Simulation summary

| Crystal | Space group | Functional | Result |
|---|---|---|---|
| Mg2W3O8 | P63mc | r2SCAN meta-GGA | ion-clamped dielectric constant (r²SCAN) 5.12 |
| RbAgRh2S4 | P-3m1, #164 | HSE06 hybrid DFT | calculated lowest direct bandgap 2.38 eV; calculated fundamental gap including spin–orbit effects 2.01 eV; ρ 5.42 g/cm^3; energy relative to competing phases 16 meV/atom |
| GdAlTi15Ge15O48 | R3, #146 | r²SCAN+U+rVV10 | calculated E_gap 1.38 eV |
| NiTi7O16 | P2_1/m, #11 | r²SCAN+U | magnetic moment per atom 0.00 Bohr magnetons per atom |